| Compound | Case | Functional | Remark | Electron affinity (from the bulk band edge, mean of both faces) [eV] |
|---|---|---|---|---|
| freestanding (010)-oriented antipolar Pbca ZrO$_{2}$ thin film with a thickness of 6 cation layers | HF adsorbed on both surfaces at 2 per 51 Å² each, indexed to lattice parameters 10.1, 5.3 and 5.1 Å | r²SCAN+rVV10 | not checked against measurements; sensitive to the arrangement of H; the k-mesh can miss a band edge | 3.46 |